When CaFe3Ti4O12 (Im-3) is calculated with r2SCAN+U, the volume per atom is 10.5 Å^3/atom.
When the tantalum tungsten silicide TaWSi4 (#123) is calculated with DFT (r2SCAN), the formation energy from the elements is -0.35 eV per atom.
We ran hybrid DFT (HSE06) on ZnInGaSe4 (I-4) (temperature: 300) and found that its lattice thermal conductivity along the c axis at 300 K (BTE, HSE06) is 7.00 W/m·K.
When CuAu-ordered copper gallium sulfide (#115) is calculated with strained cells' levels (r2SCAN, without spin-orbit coupling), the CBM deformation potential E_def is 6.5 eV.
When the strontium arsenide Sr3As4 (#43) is calculated with fully quasi-harmonic phonons in HSE06 (with r2SCAN's k-mesh correction), the HSE06 fully quasi-harmonic mean linear CTE at 300 K is 17.5 ×10⁻⁶ K⁻¹.
We ran Boltzmann equation in r2SCAN+rVV10 on Ge2Te3 (C2/m) (temperature: 300) and found that its isotropic average of the lattice thermal conductivity tensor at 300 K (Boltzmann transport, r2SCAN meta-GGA) is 0.64 W/m·K, its lowest principal lattice thermal conductivity at 300 K from the phonon Boltzmann equation with r2SCAN force constants is 0.34 W/m·K, its ratio of maximum to minimum directional lattice thermal conductivity at 300 K from the Boltzmann transport equation with the r2SCAN functional is 2.57, its r2SCAN average phonon linewidth-to-frequency ratio at 300 K is 2.4 % and its relative coherence contribution to the lattice thermal conductivity at 300 K (r2SCAN) is 11.07 %.
We ran Boltzmann equation in the hybrid HSE06 on AlVO3 (R-3) (temperature: 300) (remark: without scattering by spins) and found that its average κL at 300 K (HSE06, BTE) is 21.60 W/m·K, its HSE06-BTE phonon thermal conductivity at 300 K, minimised over all directions is 21.02 W/m·K and its highest-to-lowest directional ratio of lattice thermal conductivity κl at 300 K obtained by solving the BTE with HSE06 is 1.08.
We ran DFT-PBEsol on CaLaGe3 (Fmmm) and found that its G is 29 GPa and its E is 74 GPa.